Simulation summary

Bi2MgCa [I4/mmm] | r2SCAN+rVV10 | resistivity–mean free path product along the worst axis: 291 ×10⁻¹⁶ Ω m²
Pb4Ni3La4 [R3] | r²SCAN | resistivity–mean free path product along the worst axis: 39.5 ×10⁻¹⁶ Ω m²
AuLa4Ge3 [Pmm2] | r²SCAN | resistivity–mean free path product along the worst axis: 70.7 ×10⁻¹⁶ Ω m² | spin polarization of the current: 6 %
Al3Cu2FeZrSc2 [Amm2] | r²SCAN | resistivity–mean free path product along the worst axis: 32.5 ×10⁻¹⁶ Ω m²
Bi5Ba [Immm] | r2SCAN+rVV10 | resistivity–mean free path product along the worst axis: 19.3 ×10⁻¹⁶ Ω m²
BiPd2Sr2 [C2/c] | r2SCAN+rVV10 | resistivity–mean free path product along the worst axis: 48.7 ×10⁻¹⁶ Ω m²
InZr2Sb2 [P4/mbm] | r²SCAN | resistivity–mean free path product along the worst axis: 33.0 ×10⁻¹⁶ Ω m²
ErSi2 [Cmcm] | r²SCAN | resistivity–mean free path product along the worst axis: 33.1 ×10⁻¹⁶ Ω m²
Ba4PdPt3 [Pmm2] | r²SCAN | resistivity–mean free path product along the worst axis: 329 ×10⁻¹⁶ Ω m²
Pt5BaSi2 [Immm] | r²SCAN | resistivity–mean free path product along the worst axis: 32.6 ×10⁻¹⁶ Ω m²
Cu11Sb3 [Amm2] | r²SCAN | resistivity–mean free path product along the worst axis: 24.3 ×10⁻¹⁶ Ω m²
AgIr4La8 [C2/m] | r²SCAN | resistivity–mean free path product along the worst axis: 37.5 ×10⁻¹⁶ Ω m²
AgCu7 [P-1] | r²SCAN | resistivity–mean free path product along the worst axis: 8.20 ×10⁻¹⁶ Ω m²
Zn6HfSc5 [Cmmm] | r²SCAN | resistivity–mean free path product along the worst axis: 15.7 ×10⁻¹⁶ Ω m² | spin polarization of the current: -26 %
Pt3CeB [P4mm] | r²SCAN | resistivity–mean free path product along the worst axis: 33.0 ×10⁻¹⁶ Ω m² | spin polarization of the current: -47 %
Y4CBi2 [I4/mmm] | r2SCAN+rVV10 | resistivity–mean free path product along the worst axis: 26.5 ×10⁻¹⁶ Ω m² | spin polarization of the current: 19 %
Zr6BSb2 [P-62m] | r²SCAN | resistivity–mean free path product along the worst axis: 128 ×10⁻¹⁶ Ω m²
GdCuZn2 [Cmcm] | r²SCAN | resistivity–mean free path product along the worst axis: 17.3 ×10⁻¹⁶ Ω m² | spin polarization of the current: -2 %
Na2In3Ge [Cm] | r²SCAN | resistivity–mean free path product along the worst axis: 36.3 ×10⁻¹⁶ Ω m²
Pd3YSi [P4mm] | r²SCAN | resistivity–mean free path product along the worst axis: 13.6 ×10⁻¹⁶ Ω m²
Y2CuZn [P4/mmm] | r²SCAN | resistivity–mean free path product along the worst axis: 15.9 ×10⁻¹⁶ Ω m²
Ag2IrY8 [C2/m] | r²SCAN | resistivity–mean free path product along the worst axis: 45.2 ×10⁻¹⁶ Ω m² | spin polarization of the current: 24 %
InFe2Sc2 [C2/m] | r²SCAN | resistivity–mean free path product along the worst axis: 33.0 ×10⁻¹⁶ Ω m²
Al3CuSc3Si2 [P-62m] | r²SCAN | resistivity–mean free path product along the worst axis: 29.6 ×10⁻¹⁶ Ω m²
Sc3YC2Se2 [P3m1] | r²SCAN | resistivity–mean free path product along the worst axis: 481 ×10⁻¹⁶ Ω m²
Al2Ga2Ca2Ba [R-3m] | r²SCAN | resistivity–mean free path product along the worst axis: 39.7 ×10⁻¹⁶ Ω m²
W3Mn8Al [P3m1] | r²SCAN | resistivity–mean free path product along the worst axis: 36.6 ×10⁻¹⁶ Ω m²
CoTh2Si2 [C2/m] | r²SCAN | resistivity–mean free path product along the worst axis: 39.3 ×10⁻¹⁶ Ω m²
PtCaSi2 [Cmcm] | r²SCAN | resistivity–mean free path product along the worst axis: 28.4 ×10⁻¹⁶ Ω m²
EuInN [P4/nmm] | r²SCAN | resistivity–mean free path product along the worst axis: 43.0 ×10⁻¹⁶ Ω m² | spin polarization of the current: -59 %
Pd3MgSc4 [P4/mmm] | r²SCAN | resistivity–mean free path product along the worst axis: 13.4 ×10⁻¹⁶ Ω m²
CaCo2Zn9 [I41/amd] | r²SCAN | resistivity–mean free path product along the worst axis: 29.3 ×10⁻¹⁶ Ω m²